Computed values

Formula & Space group & Method & Heat of formation [eV per atom] \\
\hline
magnesium hafnate & R32, rhombohedral & GGA-PBEsol & -3.16 \\
Y$_3$MgC & Pm$\bar{3}$m, cubic & GGA-PBEsol & -0.23 \\
LaLuCo2Si2 & Imma & GGA-PBEsol & -0.74 \\
Al$_2$Ni & P$\bar{6}$2m, hexagonal & LAK & -0.40 \\
Li2ZnSnS2Se2 & C2 & MACE-MPA-0 (machine-learned potential) & -0.86 \\
LaFI$_2$ & P6$_3$/mmc, hexagonal & DFT-LDA & -2.80 \\
AsSCl & P2$_1$/m, monoclinic & RPA@r2SCAN & -0.42 \\
NbTl$_2$FrSe$_4$ & I$\bar{4}$2m, tetragonal & r²SCAN & -0.91 \\
Rb2CdZrO4 & I-4 & GGA-PBEsol & -2.07 \\
Ta4CoP & I422 & PET-OMat-S (machine-learned potential) & -0.56 \\
CaZnAl & C2/m & GAM & 0.13 \\
SnRbP & R3m, rhombohedral & PBEsol+D3 & -0.37 \\